Relaxed structures from a DFT study of the etch step *Al + *NH + HCl(g) + H2O(g) → *Al-Cl + *NH-H + H2O(g) (HCl splitting its H-Cl bond over Al and NH, with H2O as the proton's relay) on AlN(10-10), with one OH on each top Al and one H on each top N

They can include metastable forms, forms that only their symmetry keeps from distorting, and reference structures, such as a clean host or a free molecule. Many lattices were held, and may come from another functional. Learned potentials proposed many of the starting structures, and made any amorphous part.

A slab (48 Al, 1 Cl, 25 H, 48 N and 12 O atoms), relaxed in r2SCAN+rVV10 with the first 66 atoms held:
134
Lattice="10.556 0 0 -4.6852 8.7729 0 0 0 27.5" pbc="T T F"
H 3.759 1.331 6
H 6.495 2.793 6.001
H -1.322 4.256 6
H 1.415 5.717 6.001
H 4.154 7.18 6
H -3.665 8.642 6.001
O 1.744 0.235 6.521
O 4.482 1.697 6.521
O 7.219 3.159 6.521
O -0.599 4.622 6.521
O 2.139 6.083 6.521
O 4.877 7.546 6.521
H 8.129 1.276 7.295
H 0.311 2.738 7.295
H 3.049 4.2 7.295
H 5.787 5.662 7.295
H -2.032 7.125 7.295
H 0.706 8.587 7.295
Al 1.382 0.71 8.15
N 8.305 0.917 8.241
Al 4.12 2.172 8.15
N 0.487 2.38 8.241
Al 6.857 3.634 8.15
N 3.225 3.842 8.241
Al -0.961 5.096 8.15
N 5.963 5.304 8.241
Al 1.777 6.558 8.15
N -1.856 6.766 8.241
Al 4.515 8.021 8.15
N 0.882 8.228 8.241
Al 6.636 0.75 9.088
N 3.014 0.944 9.072
Al -1.182 2.212 9.088
N 5.751 2.406 9.072
Al 1.556 3.675 9.088
N 8.489 3.868 9.072
Al 4.293 5.137 9.088
N 0.671 5.33 9.072
Al -3.525 6.599 9.088
N 3.409 6.792 9.072
Al -0.787 8.061 9.088
N -4.409 8.254 9.072
Al 0 -0.001 10.861
N 6.924 0.212 10.868
Al 2.738 1.462 10.861
N -0.894 1.675 10.868
Al 5.475 2.924 10.861
N 1.844 3.137 10.868
Al -2.343 4.386 10.861
N 4.582 4.599 10.868
Al 0.395 5.848 10.861
N -3.237 6.061 10.868
Al 3.133 7.31 10.861
N -0.499 7.523 10.868
Al 5.278 0.001 11.768
N 1.645 0.212 11.762
Al 8.015 1.463 11.768
N 4.383 1.675 11.762
Al 0.197 2.925 11.768
N 7.121 3.137 11.762
Al 2.935 4.387 11.768
N -0.697 4.599 11.762
Al 5.673 5.849 11.768
N 2.041 6.061 11.762
Al -2.145 7.311 11.768
N 4.778 7.523 11.762
N 8.292 0.928 13.543
Al 4.108 2.189 13.546
N 0.475 2.403 13.549
Al 6.828 3.661 13.537
N 3.223 3.868 13.545
Al -0.976 5.129 13.547
Al 1.763 6.594 13.547
Al 1.371 0.725 13.554
N 5.965 5.348 13.578
N -1.871 6.796 13.575
Al 4.509 8.03 13.552
N 0.853 8.256 13.568
N 3.014 0.941 14.449
Al 9.37 2.192 14.417
N 5.753 2.404 14.442
Al 1.568 3.677 14.421
N 8.476 3.862 14.409
N 0.674 5.347 14.435
N 3.41 6.792 14.449
Al 6.646 0.727 14.453
Al 4.308 5.122 14.456
Al -3.482 6.575 14.534
Al -0.791 8.033 14.505
N -4.397 8.241 14.469
Al 10.495 0.031 16.212
N 6.928 0.203 16.23
Al 2.751 1.535 16.196
N 9.623 1.679 16.193
Al 5.456 2.945 16.219
N 1.848 3.171 16.189
Al 8.168 4.336 16.18
N 4.588 4.604 16.231
Al 0.424 5.87 16.23
Al 3.131 7.325 16.234
N -0.522 7.52 16.309
N -3.179 6.032 16.37
N -0.716 4.545 16.94
Al 0.189 2.922 17.039
N 1.496 0.528 17.148
N 4.394 1.652 17.057
N 7.118 3.082 17.071
N 2.077 6.035 17.08
N 4.805 7.489 17.085
Al 8.017 1.43 17.152
Al 2.949 4.364 17.153
Al 5.682 5.81 17.222
Al 0.617 8.763 17.19
Al -1.778 6.723 17.543
H -2.9 8.546 17.772
H 1.157 1.152 17.925
H 4.192 1.992 18.007
H 6.908 3.44 18.012
H -0.698 4.714 17.963
H 1.842 6.351 18.029
H 4.614 7.856 18.028
O 0.342 2.487 18.72
O -0.557 6.211 18.724
O 8.294 0.889 18.776
O 3.037 3.717 18.76
O 5.624 5.021 18.778
O 0.983 8.424 18.845
H 6.457 0.065 19.223
H 1.066 2.901 19.214
H 8.998 1.32 19.277
H 3.771 4.072 19.28
Cl -3.062 7.374 19.339
H -0.265 6.87 19.366
H 6.069 5.462 19.508

A slab (48 Al, 1 Cl, 25 H, 48 N and 12 O atoms), relaxed in r2SCAN+rVV10 with the first 66 atoms held:
134
Lattice="10.556 0 0 -4.6852 8.7729 0 0 0 27.5" pbc="T T F"
H 3.759 1.331 6
H 6.495 2.793 6.001
H -1.322 4.256 6
H 1.415 5.717 6.001
H 4.154 7.18 6
H -3.665 8.642 6.001
O 1.744 0.235 6.521
O 4.482 1.697 6.521
O 7.219 3.159 6.521
O -0.599 4.622 6.521
O 2.139 6.083 6.521
O 4.877 7.546 6.521
H 8.129 1.276 7.295
H 0.311 2.738 7.295
H 3.049 4.2 7.295
H 5.787 5.662 7.295
H -2.032 7.125 7.295
H 0.706 8.587 7.295
Al 1.382 0.71 8.15
N 8.305 0.917 8.241
Al 4.12 2.172 8.15
N 0.487 2.38 8.241
Al 6.857 3.634 8.15
N 3.225 3.842 8.241
Al -0.961 5.096 8.15
N 5.963 5.304 8.241
Al 1.777 6.558 8.15
N -1.856 6.766 8.241
Al 4.515 8.021 8.15
N 0.882 8.228 8.241
Al 6.636 0.75 9.088
N 3.014 0.944 9.072
Al -1.182 2.212 9.088
N 5.751 2.406 9.072
Al 1.556 3.675 9.088
N 8.489 3.868 9.072
Al 4.293 5.137 9.088
N 0.671 5.33 9.072
Al -3.525 6.599 9.088
N 3.409 6.792 9.072
Al -0.787 8.061 9.088
N -4.409 8.254 9.072
Al 0 -0.001 10.861
N 6.924 0.212 10.868
Al 2.738 1.462 10.861
N -0.894 1.675 10.868
Al 5.475 2.924 10.861
N 1.844 3.137 10.868
Al -2.343 4.386 10.861
N 4.582 4.599 10.868
Al 0.395 5.848 10.861
N -3.237 6.061 10.868
Al 3.133 7.31 10.861
N -0.499 7.523 10.868
Al 5.278 0.001 11.768
N 1.645 0.212 11.762
Al 8.015 1.463 11.768
N 4.383 1.675 11.762
Al 0.197 2.925 11.768
N 7.121 3.137 11.762
Al 2.935 4.387 11.768
N -0.697 4.599 11.762
Al 5.673 5.849 11.768
N 2.041 6.061 11.762
Al -2.145 7.311 11.768
N 4.778 7.523 11.762
Al 1.365 0.731 13.544
Al 4.117 2.206 13.538
Al 4.486 8.042 13.543
N 0.877 8.248 13.544
N 8.285 0.95 13.557
N 0.47 2.406 13.555
Al 6.847 3.654 13.562
N 3.209 3.873 13.553
Al -0.974 5.124 13.555
N 5.961 5.33 13.565
Al 1.764 6.578 13.556
N -1.869 6.789 13.552
N 3.025 0.939 14.415
N 5.753 2.403 14.448
Al -0.764 8.038 14.438
N 6.152 8.229 14.424
Al 6.635 0.719 14.483
Al 9.377 2.203 14.451
Al 1.562 3.655 14.453
N -2.061 3.895 14.497
Al 4.307 5.121 14.461
N 0.664 5.322 14.474
Al -3.497 6.57 14.48
N 3.406 6.795 14.459
Al 2.866 1.491 16.17
N 9.656 1.607 16.188
Al 5.489 2.939 16.236
N 1.885 3.109 16.214
N 4.585 4.589 16.223
Al 0.369 5.923 16.233
Al 3.078 7.335 16.247
N -0.529 7.547 16.197
Al 5.781 8.682 16.171
N 6.893 0.21 16.262
Al -2.383 4.461 16.274
N -3.236 6.142 16.33
N 1.543 0.422 17.059
Al 8.029 1.434 17.148
N 4.448 1.652 17.115
Al 0.547 2.25 17.137
N 7.165 3.116 17.064
N 2.033 6.009 17.074
N 4.752 7.451 17.105
Al 2.945 4.351 17.161
Al 5.658 5.793 17.238
N -0.816 4.85 17.305
Al -2.152 7.466 17.287
Al 0.546 8.698 17.389
H -0.433 4.068 17.886
H 4.151 2.087 18.004
H 6.927 3.422 18.018
H 1.917 6.351 18.036
H 4.611 7.869 18.034
H 1.481 0.443 18.091
H -1.094 5.462 18.082
O -0.904 8.005 18.515
O 5.645 4.879 18.736
O 8.568 1.077 18.765
O 0.206 2.688 18.751
O 3.154 3.723 18.752
O 1.618 8.415 18.8
H -0.549 2.185 19.12
H 7.872 0.583 19.23
H 3.968 4.065 19.156
Cl -3.401 7.255 19.363
H -1.189 8.208 19.412
H 6.061 5.323 19.482
H 1.159 8.155 19.601

A slab (48 Al, 1 Cl, 25 H, 48 N and 12 O atoms), relaxed in r2SCAN+rVV10 with the first 66 atoms held:
134
Lattice="10.556 0 0 -4.6852 8.7729 0 0 0 27.5" pbc="T T F"
H 3.759 1.331 6
H 6.495 2.793 6.001
H -1.322 4.256 6
H 1.415 5.717 6.001
H 4.154 7.18 6
H -3.665 8.642 6.001
O 1.744 0.235 6.521
O 4.482 1.697 6.521
O 7.219 3.159 6.521
O -0.599 4.622 6.521
O 2.139 6.083 6.521
O 4.877 7.546 6.521
H 8.129 1.276 7.295
H 0.311 2.738 7.295
H 3.048 4.2 7.295
H 5.787 5.662 7.295
H -2.032 7.125 7.295
H 0.706 8.587 7.295
Al 1.382 0.71 8.15
N 8.305 0.917 8.241
Al 4.12 2.172 8.15
N 0.487 2.38 8.241
Al 6.857 3.634 8.15
N 3.225 3.842 8.241
Al -0.961 5.096 8.15
N 5.963 5.304 8.241
Al 1.777 6.558 8.15
N -1.856 6.766 8.241
Al 4.515 8.02 8.15
N 0.882 8.228 8.241
Al 6.636 0.75 9.088
N 3.014 0.944 9.072
Al -1.182 2.212 9.088
N 5.751 2.406 9.072
Al 1.556 3.675 9.088
N 8.489 3.868 9.072
Al 4.293 5.137 9.088
N 0.671 5.33 9.072
Al -3.525 6.599 9.088
N 3.409 6.792 9.072
Al -0.787 8.061 9.088
N -4.409 8.254 9.072
N 6.924 0.212 10.868
Al 2.738 1.462 10.861
N -0.894 1.675 10.868
Al 5.475 2.924 10.861
N 1.844 3.137 10.868
Al -2.343 4.386 10.861
N 4.582 4.599 10.868
Al 0.395 5.848 10.861
N -3.237 6.061 10.868
Al 3.133 7.31 10.861
N -0.499 7.523 10.868
Al -4.685 8.772 10.861
Al 5.278 0 11.768
N 1.645 0.212 11.762
Al 8.015 1.463 11.768
N 4.383 1.674 11.762
Al 0.197 2.925 11.768
N 7.121 3.137 11.762
Al 2.935 4.387 11.768
N -0.697 4.599 11.762
Al 5.673 5.849 11.768
N 2.041 6.061 11.762
Al -2.145 7.311 11.768
N 4.778 7.523 11.762
Al 1.357 0.727 13.55
Al 4.11 2.19 13.545
N 3.216 3.863 13.546
Al 1.761 6.587 13.543
N 0.871 8.255 13.543
N 8.294 0.942 13.557
N 0.453 2.398 13.564
Al 6.852 3.663 13.552
Al -0.979 5.118 13.554
N 5.966 5.342 13.569
N -1.874 6.788 13.557
Al 4.506 8.044 13.554
N 3.008 0.94 14.426
N 5.761 2.405 14.436
Al 1.563 3.652 14.424
Al 4.307 5.12 14.433
N 0.679 5.324 14.438
N 3.411 6.787 14.442
Al -0.775 8.042 14.444
Al 6.647 0.722 14.456
Al 9.361 2.181 14.492
N -2.068 3.875 14.48
Al -3.494 6.586 14.512
N 6.145 8.257 14.48
N 6.921 0.188 16.218
Al 2.724 1.467 16.194
Al 5.471 2.959 16.197
N 1.832 3.125 16.202
N 4.573 4.603 16.208
Al 0.385 5.904 16.198
Al 3.116 7.333 16.209
N -0.473 7.538 16.191
Al -0.011 0.021 16.262
N 9.61 1.662 16.307
Al -2.358 4.432 16.261
N -3.21 6.098 16.336
N 4.375 1.705 17.023
N 1.667 0.199 17.121
Al 0.203 2.928 17.081
N 7.126 3.13 17.115
Al 2.938 4.343 17.116
N -0.667 4.602 17.078
N 2.057 6.031 17.073
N 4.779 7.496 17.097
Al 5.662 5.812 17.168
Al 5.277 0.046 17.279
Al 7.896 1.399 17.314
Al -1.989 7.372 17.361
H 1.497 0.615 18.042
H 4.145 2.067 17.957
H 6.846 3.511 18.028
H -0.816 4.868 18.057
H 1.901 6.282 18.053
H 4.622 7.765 18.071
O -0.534 8.075 18.526
O 6.525 0.66 18.587
O 0.483 2.475 18.772
O 3.002 3.769 18.773
O 5.455 5.112 18.769
O 8.945 1.265 18.918
H -0.692 1.754 19.082
H 1.268 2.855 19.203
H 3.764 4.171 19.221
H 6.171 1.11 19.361
H 6.071 5.456 19.428
Cl -2.521 6.407 19.41
H -0.616 8.143 19.48
H 8.479 1.042 19.728

A slab (48 Al, 1 Cl, 25 H, 48 N and 12 O atoms), relaxed in r2SCAN+rVV10 with the first 66 atoms held:
134
Lattice="10.556 0 0 -4.6852 8.7729 0 0 0 27.5" pbc="T T F"
H 3.759 1.331 6
H 6.495 2.793 6.001
H -1.322 4.256 6
H 1.415 5.717 6.001
H 4.154 7.18 6
H -3.665 8.642 6.001
O 1.744 0.235 6.521
O 4.482 1.697 6.521
O 7.219 3.159 6.521
O -0.599 4.622 6.521
O 2.139 6.083 6.521
O 4.877 7.546 6.521
H 8.129 1.276 7.295
H 0.311 2.738 7.295
H 3.049 4.2 7.295
H 5.787 5.662 7.295
H -2.032 7.125 7.295
H 0.706 8.587 7.295
Al 1.382 0.71 8.15
N 8.305 0.917 8.241
Al 4.12 2.172 8.15
N 0.487 2.38 8.241
Al 6.857 3.634 8.15
N 3.225 3.842 8.241
Al -0.961 5.096 8.15
N 5.963 5.304 8.241
Al 1.777 6.558 8.15
N -1.856 6.766 8.241
Al 4.515 8.021 8.15
N 0.882 8.228 8.241
Al 6.636 0.75 9.088
N 3.014 0.944 9.072
Al -1.182 2.212 9.088
N 5.751 2.406 9.072
Al 1.556 3.675 9.088
N 8.489 3.868 9.072
Al 4.293 5.137 9.088
N 0.671 5.33 9.072
Al -3.525 6.599 9.088
N 3.409 6.792 9.072
Al -0.787 8.061 9.088
N -4.409 8.254 9.072
Al 0 -0.001 10.861
N 6.924 0.212 10.868
Al 2.738 1.462 10.861
N -0.894 1.675 10.868
Al 5.475 2.924 10.861
N 1.844 3.137 10.868
Al -2.343 4.386 10.861
N 4.582 4.599 10.868
Al 0.395 5.848 10.861
N -3.237 6.061 10.868
Al 3.133 7.31 10.861
N -0.499 7.523 10.868
Al 5.278 0.001 11.768
N 1.645 0.212 11.762
Al 8.015 1.463 11.768
N 4.383 1.675 11.762
Al 0.197 2.925 11.768
N 7.121 3.137 11.762
Al 2.935 4.387 11.768
N -0.697 4.599 11.762
Al 5.673 5.849 11.768
N 2.041 6.061 11.762
Al -2.145 7.311 11.768
N 4.778 7.523 11.762
N 8.289 0.936 13.543
N 0.479 2.403 13.548
Al 6.828 3.664 13.542
N 3.226 3.861 13.542
Al -0.98 5.129 13.542
Al 1.765 6.596 13.54
Al 4.503 8.036 13.545
Al 1.375 0.724 13.557
Al 4.111 2.18 13.553
N 5.961 5.348 13.573
N -1.868 6.799 13.58
N 0.848 8.254 13.579
Al 9.37 2.202 14.417
N 5.751 2.408 14.45
Al 1.577 3.668 14.418
N 8.475 3.874 14.417
N 0.68 5.338 14.412
N 3.409 6.791 14.44
Al 6.642 0.734 14.454
N 3.019 0.928 14.473
Al 4.305 5.118 14.452
Al -3.493 6.588 14.516
Al -0.786 8.017 14.541
N 6.149 8.249 14.453
Al 10.475 0.03 16.194
N 6.921 0.22 16.224
Al 2.747 1.531 16.219
N 9.632 1.697 16.19
Al 5.46 2.934 16.237
N 1.863 3.174 16.191
Al 8.184 4.373 16.193
N 4.586 4.593 16.227
Al 0.45 5.853 16.188
Al 3.115 7.34 16.218
N -3.203 6.075 16.338
N -0.505 7.465 16.376
N -0.664 4.575 16.945
Al 0.206 2.935 17.044
N 1.45 0.517 17.136
Al 8.023 1.445 17.141
N 4.403 1.631 17.093
N 7.13 3.106 17.07
N 2.081 6.03 17.063
N 4.785 7.498 17.06
Al 2.956 4.372 17.156
Al 5.663 5.821 17.182
Al 0.63 8.736 17.249
Al -1.864 6.746 17.562
H -2.781 8.649 17.794
H 1.093 1.141 17.907
H 4.181 1.979 18.036
H 6.967 3.457 18.021
H -0.854 4.697 17.958
H 1.879 6.431 17.993
H 4.594 7.843 18.011
O 0.367 2.497 18.726
O 8.339 0.914 18.761
O 3.074 3.748 18.768
O 5.662 5.246 18.813
O -2.083 5.502 18.846
O 1.239 8.201 18.776
H 2.029 8.636 19.129
H 1.123 2.872 19.202
H 9.029 1.368 19.261
H 3.768 4.135 19.318
H 6.505 5.344 19.274
Cl -1.7 8.212 19.322
H -1.857 5.835 19.72
